First-principles data

## amorphous HfO2 surface with an OH density of 6.7 nm⁻², reaction C4H9S* → C4H8 + S* + H* at a full inhibitor layer of butanethiol (bound by BuSH + OH* → C4H9S* + H2O; 3.3 per nm²), supercell area of 1.19 nm²
HSE06-D3(BJ)//r2SCAN+rVV10 results
remark: r2SCAN+rVV10 missed its lab check on layers' densities and losses; one patch of a glass that a learned potential made
activation barrier: 2.27 eV
reaction energy (to the adsorbed products): 1.11 eV
reaction energy (to the separated products): 1.93 eV
desorption energy of the gaseous product: 0.82 eV

## one Cd atom on free-standing monolayer 1H-WS2 with two S vacancies, one in each face and as close as they can be
r2SCAN+rVV10 results
remark: not checked against measurements
barrier to pass through the sheet from where it lands: 4.98 eV

## gas-phase electron-impact dissociative ionization GaFI2 + e⁻ → I⁺ + GaFI + 2e⁻
ωB97M-V//ωB97X-D3(BJ) results
remark: not checked against measurements
thermochemical threshold energy at 0 K: 13.05 eV

## bare (0001) face of ruthenium, reaction AlEt3 → AlEt2* + Et* (AlEt3 = triethylaluminium) at a full inhibitor layer of aniline (bound by aniline → C6H6N* + ½ H2; 1.9 per nm²), supercell area of 1.57 nm²
optB88-vdW//r2SCAN+rVV10 results
remark: not checked against measurements; from a constrained structure, not a true saddle
transition-state energy (relative to the separated reactants): -0.90 eV
activation barrier (from the adsorbed state): 0.89 eV

## O vacancy near the amorphous Al2O3/β-Ga2O3(-201) interface, 1.0 Å into the amorphous Al2O3 from interface 2, at a site bonded to 3 Al, Fermi level at the VBM of β-Ga2O3, against O2 molecules
hybrid DFT (HSE06) results
remark: one site in one model; not checked against measurements
formation energy (charge +1): 2.47 eV
formation energy (charge 0): 6.50 eV

## interstitial H in amorphous In2O3, 180-atom sample no. 5
DD-PBE0 results
remark: a learned potential made the glass; not checked against measurements
transition level below conduction band (+1/-1, between each charge's most stable site, counting only the hydride at -1): -1.11 eV
transition level below conduction band (+1/-1, between each charge's most stable site): -0.73 eV

## the gas-phase silylation Ru(CH3)Cp(CO)2 + Si2H6 → Ru(SiH3)Cp(CO)2 + SiH3CH3
transition-state theory with Eckart tunneling on PW6B95-D3(BJ)//ωB97X-D3(BJ) results
remark: not checked against measurements; part of the path wasn't followed, so the barrier may be higher
log10 of the rate constant in cm³ molecule⁻¹ s⁻¹ (100 °C, high-pressure limit): -34.9
log10 of the rate constant in cm³ molecule⁻¹ s⁻¹ (200 °C, high-pressure limit): -30.8
log10 of the rate constant in cm³ molecule⁻¹ s⁻¹ (300 °C, high-pressure limit): -28.1
log10 of the rate constant in cm³ molecule⁻¹ s⁻¹ (400 °C, high-pressure limit): -26.1

## 2H-phase MoSe2 (P63/mmc) with 6.25% substitution of Br for Se (dopant density 2.0×10²¹ cm⁻³), layered bulk, neutral dopants in a periodic supercell, undoped r2SCAN+rVV10 lattice parameters, without SOC
HSE06 on r2SCAN+rVV10 geometries results
remark: not checked against measurements; its carriers are neither clearly free nor bound; the conduction band edge is ill-defined
shift on doping of the lowest level into which the conduction band edge splits (majority spin): -0.836 eV
spectral weight of the lowest level into which the conduction band edge splits (majority spin): 15 %
shift on doping of the second-lowest level into which the conduction band edge splits (majority spin): -0.224 eV
spectral weight of the second-lowest level into which the conduction band edge splits (majority spin): 38 %
shift on doping of the third-lowest level into which the conduction band edge splits (majority spin): -0.111 eV
spectral weight of the third-lowest level into which the conduction band edge splits (majority spin): 19 %

## low quartz (SiO2), Ge–F defect pair (Ge_{Si}–F_{i}), charge 0, spin 1/2, about C1 symmetry, nucleus: Si with 4 O at 1.60 to 1.63 Å, 2.93 Å from the atom with the most spin
r2SCAN on HSE06 geometries results
remark: HSE06, which gave the structure, may spread the hole too far; the isotropic part lacks core polarization
isotropic ²⁹Si hyperfine coupling a: 1.12 MHz
axial ²⁹Si hyperfine coupling b (A∥ = a + 2b): -0.64 MHz

## NH2 adsorbed on amorphous Si3N4 with 4.3 NH2 and 4.3 NH per nm², undissociated, 0.86 molecules/nm²
r2SCAN+rVV10 results
remark: one small patch, and a learned potential made the glass; the surface is metastable, as it has a lower form; a bond of the surface opens
shortest bond from adsorbate N to surface Si: 1.74 Å
shortest hydrogen bond (N-H···N, from the surface's H to the acceptor): 2.07 Å
largest change in N-H bond length on adsorption: -0.011 Å

## H-transfer step from adsorbed CH3CHCHC to the Mo(110) surface, CH3CHCHC* → CH2CHCHC* + H*
RPBE//rev-vdW-DF2 results
activation barrier from the adsorbed reactant: 0.56 eV

## stack of MoSe2, MoSe2 and WSe2 (bottom to top) in AbA BcB CaC stacking, stacking sequence read from the bottom up, capital letters denote anions, lattice-matched by strain
optB86b-vdW results
remark: not checked against measurements
valence band maximum relative to the vacuum above: -5.214 eV
conduction band minimum relative to the vacuum above: -4.178 eV

## hexagonal La2O3, H interstitial defect (H_{i}), charge +1, Cs symmetry, local vibrational mode: the 3rd highest of 3, a bend or wag of H across its bond to O
RPBE at r2SCAN's lattice results
remark: its lab check passed, but had no case like this; the structure may be metastable in r2SCAN; may lie within the host's longitudinal optical band
harmonic wavenumber: 577 cm-1

## AlClF(a) → AlF(a) + Cl(a) on NiAl(110)-Al/Ni
harmonic transition-state theory on r2SCAN+rVV10//rev-vdW-DF2 results
remark: the same calculation in rev-vdW-DF2 missed its lab check on barriers; the saddle has no imaginary mode on a rigid slab
log10 of the forward rate constant in s⁻¹ (200 °C): 6.3
log10 of the forward rate constant in s⁻¹ (300 °C): 7.4
log10 of the forward rate constant in s⁻¹ (400 °C): 8.2
log10 of the backward rate constant in s⁻¹ (300 °C, per site at unit coverages): 11.8

## sinoite (Si2N2O), vacant Si site (Va_{Si}), μ_tot(q = +1) = 1 μB, μ_tot(q = 0) = 0 μB
DD-r2SCAN results
remark: such values missed their lab check
relaxation energy (charge +1, from the geometry of charge 0): 1.11 eV
Huang Rhys factor (charge +1, from the geometry of charge 0): 20
effective phonon energy (charge +1, along the +1/0 configuration coordinate): 48 meV
relaxation energy (charge 0, from the geometry of charge +1): 1.21 eV
Huang Rhys factor (charge 0, from the geometry of charge +1): 20
effective phonon energy (charge 0, along the +1/0 configuration coordinate): 52 meV

## otherwise H-covered Si(110), band of the bend of SiH bonded to Ge and two Si (2 modes per cell) at the reacting site before the step Cl* + H* → HCl(g) (at two bonded surface atoms (Si-Cl and Ge-H)), 1.3 nm² cell
r2SCAN+rVV10 results
harmonic wavenumber of the band's lowest mode: 627 cm-1
harmonic wavenumber of the band's highest mode: 631 cm-1